According to DFT-r2SCAN, a (211) slab of Zn2Ni3SbO8 (P4_332) has a surface energy of 1.38 J/m2. According to DFT-r2SCAN, Ti3AlC (Pm-3m) has a volume per atom of 14.5 Å^3/atom. At the DFT-r2SCAN level, a (0001) slab of Tl4V2O7 (P-3m1) shows an E_vac − E_VBM of 5.20 eV. According to DFT-r2SCAN, the (21-30) surface of MgTa2N3 (P63/mcm) has a vacuum work function of 3.40 eV. At the DFT-r2SCAN level, HfCoPt2 (P4/mmm) shows a minimum anti-site pair energy of 0.50 eV. According to DFT-r2SCAN, CdGa2SnN4 (I-42m) has a bulk elastic modulus of 163 GPa. At the DFT-r2SCAN level, MgZnO2 (Pmc2_1) shows a mass density of 4.28 g/cm³, a formation energy with respect to competing phases of 51 meV/atom and a cohesive energy (E_coh) of 4.47 eV atom⁻¹. At the DFT-HSE06 level, YGaTe3 (Cmc2_1) shows a theoretical band gap E_g of 0.99 eV. At the r²SCAN+rVV10 level, Ba2Zn2B6O13 (P-1) shows a magnetic moment of 0.00 μ_B/atom. At the HSE06 with spin-orbit coupling where it matters, at 300 K level, Ag2MoO4 (Fd-3m) shows a HSE06 electron DOS mass of 1.00 mₑ. According to DFT (LDA), a (301) slab of La2Rh2Cd (P4/mbm) has a vacuum work function of 3.34 eV. According to DFT-r2SCAN, Mn4Co11Ge5 (R-3m) has a magnetic moment of 1.30 μ_B/atom. According to r²SCAN+U, Ba4Mn3O10 (Cmce) has a mass density of 6.08 g/cm³ and a formation energy with respect to competing phases of -10 meV/atom. According to r²SCAN+rVV10, Cs2PbTe3 (C2/m) has a volume per atom of 45.7 Å^3/atom. According to DFT-r2SCAN, LaNi2Al3 (Cmcm) has a Fermi velocity (RMS average) of 4.02 10⁵ m/s, an a-axis plasma frequency of 3.76 eV, a plasma frequency for light polarized along b of 2.93 eV and an intraband plasma frequency for c-axis polarisation of 2.89 eV. According to DFT-HSE06, Al2SnO5 (Cmcm) has a volume per atom of 10.9 Å^3/atom.